The neutral arsenic vacancy in monoclinic MoPAs (space group C2/m, monoclinic) (supercell of 36 atoms) was studied in r2SCAN-L, where its density of states within about 0.4 eV of the Fermi energy equals 0.414 states/eV per atom.

A 2D sheet of monoclinic InSbS (space group C2/m, monoclinic) (layer count 4) was studied in r2SCAN+D3(BJ), where its hole effective mass m_h* harmonically averaged over directions equals 6.618 mₑ.

Within r2SCAN meta-GGA, a (110)-oriented surface of cubic Co2CrGe (space group Fm-3m, cubic) (film thickness 6.0 Å) is found to have a computed electronic band gap of 0.00 eV.

Within GGA-PBEsol, Ir substituting for In (6-fold site) in Ni2In3 (space group P-3m1) (1 in 18) is found to have a density of states within about 0.4 eV of the Fermi energy of 0.491 states/eV per atom.

Within SCAN+rVV10, a neutral indium-on-gold antisite in monoclinic InAu4 (space group C2/m, monoclinic) (supercell of 30 atoms) is found to have a density of states within about 0.4 eV of the Fermi energy of 0.255 states/eV per atom.

La2SnPbO2 (space group P4mm) was studied in HSE06 hybrid DFT (remark: doubtful), where its density of states within about 0.4 eV of the Fermi energy equals 0.197 states/eV per atom.

Within PET-OMat-S (machine-learned potential), a neutral Al-on-Ti antisite (site 2 of 3) in Ti5TaAl2C4 (space group P-3m1) (48-atom cell, from the pure elements) is found to have an E_form of 1.79 eV.

The neutral ruthenium vacancy in tetragonal Ir3RuCa2Si4 (space group P-4m2, tetragonal) (40-site supercell, all Δμ = 0 relative to the elemental phases) was studied in DFT-LDA (remark: doubtful: it includes the strain energy of another functional's geometry), where its E_form equals 1.88 eV.

Within r2SCAN meta-GGA, a nickel-on-iron substitution in orthorhombic FeRbS2 (space group Immm, orthorhombic) (1 in every 8 substituted) is found to have a computed largest energy gap near the Fermi level of 0.759 eV and a computed electronic gap between occupied and empty levels of 0.759 eV.

Within r2SCAN+rVV10, monoclinic AlNi2Pt6 (space group C2/m, monoclinic) (remark: doubtful: it includes the strain energy of another functional's geometry) is found to have an E_f of -0.36 eV/atom.

Within r2SCANh, Mn substituting for Sc (4-fold site) in Sc3Al3N2O6 (space group C2/m) (1 in 6) is found to have a computed largest energy gap near the Fermi level of 1.957 eV, a computed electronic gap between occupied and empty levels of 1.674 eV, a M_tot per cell of 4 Bohr magnetons and a max. atomic spin moment m_s of 3.883 Bohr magnetons.

WNiIrCo (space group Ama2) was studied in HSE06 hybrid DFT (remark: doubtful), where its mean atomic volume equals 12.9 Å3/atom.